Within r²SCAN+rVV10, Rb4CeSc3Te8 [R-3m] is found to have a Sc 3d-band center vs. VBM (occupied states) of -2.58 eV, a 5s orbital population per Te atom (occupied states) of 1.8, a Te 5s-band center vs. VBM (occupied states) of -10.89 eV, a 5p orbital population per Te atom (occupied states) of 4.9 and a Te 5p-band center vs. VBM (occupied states) of -2.52 eV.
Within DFT-r2SCAN, Ba2CeBe2P4 [C2/m] is found to have a P 3p-band center vs. VBM (occupied states) of -1.85 eV.
Within r²SCAN+rVV10, Cs$_{3}$Ge$_{2}$I$_{4}$Cl$_{3}$ [Imm2] is found to have an I 5p-band center vs. VBM (occupied states) of -2.29 eV, a 3p orbital population per Cl atom (occupied states) of 5.5 and a Cl 3p-band center vs. VBM (occupied states) of -3.26 eV.
Within DFT-r2SCAN, CdGa$_{4}$P$_{4}$S [R3m] is found to have a P 3p-band center vs. VBM (occupied states) of -2.91 eV, a 3p orbital population per S atom (occupied states) of 5.0 and a S 3p-band center vs. VBM (occupied states) of -3.03 eV.
Rb3UTe4 [P2/c, #13] was studied in r²SCAN+rVV10, where its Te 5s-band center vs. VBM (occupied states) equals -9.53 eV, its 5p orbital population per Te atom (occupied states) equals 4.7 and its Te 5p-band center vs. VBM (occupied states) equals -1.08 eV.
YAuTe$_{2}$ [Cm] was studied in r²SCAN+rVV10, where its Te 5p-band center vs. VBM (occupied states) equals -2.76 eV.
Within r²SCAN+U+rVV10, RbTlCuBr4 [P21] is found to have a Cu 3d-band center vs. VBM (occupied states) of -3.20 eV, a 4p orbital population per Br atom (occupied states) of 5.5 and a Br 4p-band center vs. VBM (occupied states) of -1.59 eV.
Na$_{3}$GaCr$_{2}$S$_{6}$ [C2/m] was studied in DFT-r2SCAN, where its S 3p-band center vs. VBM (occupied states) equals -2.27 eV.
Within r²SCAN+rVV10, AgBi$_{2}$Se$_{3}$Cl [P2$_{1}$/m] is found to have a Se 4p-band center vs. VBM (occupied states) of -2.62 eV, a 3p orbital population per Cl atom (occupied states) of 5.5 and a Cl 3p-band center vs. VBM (occupied states) of -3.18 eV.
K$_{3}$In$_{3}$SnS$_{8}$ [R-3m] was studied in r²SCAN+rVV10, where its Sn 5s-band center vs. VBM (occupied states) equals -7.14 eV, its 5p orbital population per Sn atom (occupied states) equals 2.0, its 3p orbital population per S atom (occupied states) equals 4.8 and its S 3p-band center vs. VBM (occupied states) equals -1.65 eV.
Within r²SCAN+U+rVV10, LiTlCuBr4 [P-1] is found to have a Br 4p-band center vs. VBM (occupied states) of -1.68 eV.
Within r²SCAN+rVV10, RbNaTl2Cl4 [P2/m] is found to have a Cl 3p-band center vs. VBM (occupied states) of -1.81 eV.